Simulation summary

dolomite-type BaTi(BO3)2 (R-3)
functional: r2SCAN meta-GGA
theoretical density: 4.18 g/cm³
energy relative to the most stable decomposition products: -9 meV per atom
E_coh: 6.67 eV per atom

hexagonal Li2Sb (No. 189)
functional: r2SCAN meta-GGA
theoretical density: 3.83 g/cm³
energy relative to the most stable decomposition products: -6 meV per atom
E_coh: 2.57 eV per atom
DOS at the Fermi level: 0.24 per eV per atom
measured: Li2Sb (Mg2Ga type, P-62c): density = 3.79 g/cm³ (directly measured density)

NaWO3(OH)·H2O (P21)
functional: r²SCAN+rVV10
theoretical density: 4.78 g/cm³
E_coh: 4.83 eV per atom

YTc2Si2 (I4/mmm)
functional: r2SCAN meta-GGA
theoretical density: 6.64 g/cm³
energy relative to the most stable decomposition products: 54 meV per atom
E_coh: 5.85 eV per atom
DOS at the Fermi level: 0.88 per eV per atom

orthorhombic LiAu(OH)2 (No. 49)
functional: r²SCAN+D4
theoretical density: 6.07 g/cm³
energy relative to the most stable decomposition products: 82 meV per atom

tetragonal RbTl4Te3 (No. 123)
functional: r²SCAN+rVV10
theoretical density: 7.07 g/cm³
E_coh: 2.62 eV per atom
DOS at the Fermi level: 0.264 per eV per atom

monoclinic Cs2AgI5 (No. 6)
functional: r²SCAN+rVV10
theoretical density: 4.79 g/cm³
energy relative to the most stable decomposition products: 41 meV per atom
E_coh: 2.46 eV per atom

tetragonal ThPd2Be2 (No. 139)
functional: DFT (PBEsol)
theoretical density: 9.92 g/cm³
DOS at the Fermi level: 0.59 per eV per atom

cubic Lu3Th (No. 221)
functional: r2SCAN meta-GGA
theoretical density: 10.49 g/cm³
energy relative to the most stable decomposition products: 50 meV per atom
E_coh: 4.68 eV per atom
DOS at the Fermi level: 1.27 per eV per atom

ScNi4Tl (F-43m)
functional: r2SCAN meta-GGA
theoretical density: 9.93 g/cm³
energy relative to the most stable decomposition products: 22 meV per atom
E_coh: 4.36 eV per atom
DOS at the Fermi level: 0.72 per eV per atom

trigonal La2O2Se (No. 164)
functional: r2SCAN meta-GGA
theoretical density: 6.20 g/cm³
energy relative to the most stable decomposition products: -117 meV per atom
E_coh: 6.61 eV per atom

orthorhombic CsSrCl3 (No. 62)
functional: r²SCAN+rVV10
theoretical density: 3.13 g/cm³
energy relative to the most stable decomposition products: 18 meV per atom
E_coh: 4.03 eV per atom

triclinic Sr4Ga5Al3O16 (No. 1)
functional: r2SCAN meta-GGA
theoretical density: 4.33 g/cm³
energy relative to the most stable decomposition products: 8 meV per atom
E_coh: 5.55 eV per atom

rhombohedral MgZr3Fe8 (No. 160)
functional: r2SCAN meta-GGA
theoretical density: 7.06 g/cm³
energy relative to the most stable decomposition products: 27 meV per atom
E_coh: 4.80 eV per atom
DOS at the Fermi level: 0.49 per eV per atom

Cd2(BF4)As (P212121)
functional: r²SCAN+rVV10
theoretical density: 4.38 g/cm³
energy relative to the most stable decomposition products: 13 meV per atom
E_coh: 4.02 eV per atom

HfTiMoB2 (Amm2)
functional: r2SCAN meta-GGA
theoretical density: 9.17 g/cm³
energy relative to the most stable decomposition products: 102 meV per atom
E_coh: 6.44 eV per atom
DOS at the Fermi level: 0.68 per eV per atom